First-principles data

Q: What does SG4 give for monoclinic Al3Se2S (space group C2/c, monoclinic) (remark: doubtful: it includes the strain energy of another functional's geometry)?
A: The ΔE vs. Immm order is 0.913 meV/atom.

Q: What does r2SCAN give for orthorhombic AuTaS3 (space group Cmcm, orthorhombic) (at a pressure of 8 GPa)?
A: The a-axis lattice constant is 3.304 Å, the b is 13.89 Å, the unit-cell edge length c is 7.561 Å, the volumetric mass density is 9.075 g/cm3, the mean nearest-neighbor separation is 2.421 Å and the distance from sulfur to the closest atom in its first coordination shell is 2.320 Å.

Q: What does PBEsol give for cubic CoPt7 (space group Fm-3m, cubic) (under biaxial strain of -1% in the (001) plane) (remark: doubtful)?
A: The net spin moment is 0.48 μB/atom.

Task: estimate the LDA result for MoRuCoAl (space group Pmmm).
Answer: computed band gap 0.00 eV

Task: estimate the PBEsol result for tetragonal Mg2Hg3Te5 (space group I-4m2, tetragonal).
Answer: Debye temperature derived from elastic moduli 147.5 K

Task: estimate the vdW-DF-cx result for cubic TiMn4Al (space group F-43m, cubic) (under biaxial strain of -4.5% in the (111) plane).
Answer: mean atomic volume 11.4 Å^3/atom

Task: estimate the LDA result for monoclinic Sc2In2Al3Sb7 (space group Cm, monoclinic) (remark: doubtful: it includes the strain energy of another functional's geometry).
Answer: formation energy per atom -0.20 eV atom⁻¹

Q: What does r2SCAN give for an atomically thin sheet of WReO6?
A: The mean nearest-neighbor separation is 1.806 Å, the thickness between the outermost atoms is 6.295 Å, the a-axis lattice constant is 3.738 Å, the b is 3.766 Å and the ⟨d⟩ from the Re site to its 5 NNs is 1.866 Å.

Task: estimate the r2SCAN result for Ti2CoNiGe2 (space group Pmc21).
Answer: volumetric mass density 7.280 g/cm3, mean nearest-neighbor separation 2.433 Å, a-axis lattice constant 3.731 Å, b 7.037 Å, unit-cell edge length c 6.231 Å and ⟨d⟩ from the Ni site to its 12 NNs 2.658 Å

Q: What does WC give for ScGaBr6 (space group Fm-3m)?
A: The computed band gap is 0.45 eV.

Q: What does r2SCAN+D3(BJ) give for trigonal Zr3S2Se2Te2 (space group P-3m1, trigonal) (under biaxial strain of -1% in the (0001) plane)?
A: The a-axis lattice constant is 3.770 Å, the unit-cell edge length c is 18.97 Å, the volumetric mass density is 5.342 g/cm3, the mean nearest-neighbor separation is 2.673 Å, the distance from sulfur to the closest atom in its first coordination shell is 2.543 Å and the longest center-to-vertex distance in the S coordination polyhedron is 2.543 Å.

Q: What does r2SCANh give for orthorhombic Cu2CdTiSe4 (space group Pmm2, orthorhombic) (remark: doubtful: it includes the strain energy of another functional's geometry)?
A: The ΔE vs. I-42m order is 41.10 meV/atom.

Q: What does HSE06 give for PbAl2O4 (space group P21/m)?
A: The volumetric mass density is 6.507 g/cm3, the mean nearest-neighbor separation is 1.954 Å, the a-axis lattice constant is 5.627 Å, the b is 3.738 Å, the unit-cell edge length c is 8.029 Å and the conventional unit-cell parameter β is 100.7 degrees.
When PbAl2O4 (P21) is measured, the density is 5640 kg/m³, or 5.64 g/cm³.

Q: What does PBEsol give for PtCo4Ni3 (space group P3m1)?
A: The net spin moment is 1.09 μB/atom.

Q: What does PET-OMAD-S (machine-learned potential) give for tetragonal Sc2ZrPd (space group P4/mmm, tetragonal) (under biaxial strain of +0.5% in the (001) plane)?
A: The strain energy is 0.298 meV/atom and the average in-plane stress (tensile positive) is 0.394 GPa.

Task: estimate the MVS result for titanite-type CaGe2O5 (space group C2/c) (at 4 GPa).
Answer: hole conductivity effective mass (directional harmonic mean) 2.627 m0

Task: estimate the MACE-MPA-0 (machine-learned potential) result for tetragonal KLiSeO4 (space group I-4m2, tetragonal).
Answer: highest phonon frequency at q = 0 for the cell used in the calculation 785.6 cm^-1 and ΔE vs. F-43m order 552.2 meV/atom

Task: estimate the TASK result for tetragonal NaAu5Zn (space group I-4m2, tetragonal).
Answer: computed band gap 0.00 eV

Q: What does LDA give for rhombohedral BaIrCu2 (space group R-3m, rhombohedral)?
A: The computed band gap is 0.00 eV.

Q: What does LDA give for Zr4TaN4 (space group I4/m)?
A: The DOS near E_F (about ±0.2 eV) is 0.324 states/eV per atom.

Q: What does r2SCAN give for ZrTi2N3 (space group I4/mmm) (-2.25% uniaxial strain along [110])?
A: The mean atomic volume is 10.4 Å^3/atom.

Q: What does rev-vdW-DF2 give for monoclinic HfSn2S2Se4 (space group Cm, monoclinic) (uniaxially strained by +1.6% along [010])?
A: The computed band gap is 0.18 eV.

Task: estimate the r2SCAN result for trigonal Sc4Sb2GeP (space group P-3m1, trigonal).
Answer: mean atomic volume 22.6 Å^3/atom

Q: What does LDA give for tetragonal Rb2CdTiO4 (space group I-4, tetragonal)?
A: The mean atomic volume is 17.5 Å^3/atom.

Task: estimate the LDA result for monoclinic HfTi3O8 (space group C2/m, monoclinic) (remark: doubtful: it includes the strain energy of another functional's geometry).
Answer: formation energy per atom -3.47 eV atom⁻¹

Q: What does PET-OMat-S+D3(BJ) (machine-learned potential) give for BaBF5 (space group Pmn21) (+0.5% biaxial strain in the (001) plane)?
A: The strain energy is 0.183 meV/atom and the average in-plane stress (tensile positive) is 0.414 GPa.

Q: What does LDA give for triclinic C4H8N2O2Se (space group P-1, triclinic) (at a pressure of 4.5 GPa)?
A: The electron effective mass m* is 3.08 m0.

Task: estimate the r2SCAN result for orthorhombic Nb2WMo4 (space group Fmm2, orthorhombic) (uniaxially strained by +2.4% along [010]).
Answer: mean atomic volume 16.4 Å^3/atom

Task: estimate the PBEsol result for tetragonal CoRu2Cu (space group P4/mmm, tetragonal).
Answer: mean atomic volume 12.1 Å^3/atom

Q: What does GAM give for tetragonal TiNi5Cu2 (space group I4/mmm, tetragonal) (under biaxial strain of +0.8% in the (001) plane)?
A: The strain energy is 0.145 meV/atom and the average in-plane stress (tensile positive) is 0.913 GPa.

Q: What does PBEsol+U give for monoclinic Cd3SnSi2O8 (space group C2/m, monoclinic) (lattice fixed to that of Mg3SnSi2O8)?
A: The computed minimum vertical band gap is 1.910 eV.

Q: What does OFR2 give for monoclinic Cu3AuAg2Zn8 (space group Pm, monoclinic) (at a pressure of 10 GPa) (remark: doubtful: the cell's symmetry or starting geometry may have kept it from a lower structure)?
A: The DOS near E_F (about ±0.4 eV) is 0.219 states/eV per atom.